DFT results

Within HISS, the (010) surface plane of orthorhombic EuIrSn<sub>2</sub> in Cmcm, #63 (11.0-Å-thick slab) is found to have a DOS near E<sub>F</sub> (about ±0.2 eV) of 0.310 states/eV per atom, a degree of spin polarisation around E<sub>F</sub> of 6.77 % and a maximum atom-resolved spin moment of 6.993 μB.
orthorhombic In<sub>2</sub>MnTeO<sub>8</sub> in Cmmm, #65 was studied in r2SCAN, where its maximum atom-resolved spin moment equals 2.642 μB.
tetragonal ZrPd<sub>3</sub>Hg<sub>4</sub> in I4/mmm, #139 was studied in PBEsol, where its volume per atom equals 18.3 Å³/atom.
Within PBEsol, the (100) surface plane of tetragonal SrCoSi in P4/nmm, #129 (9.7-Å-thick slab) is found to have a computed bandgap of 0.00 eV.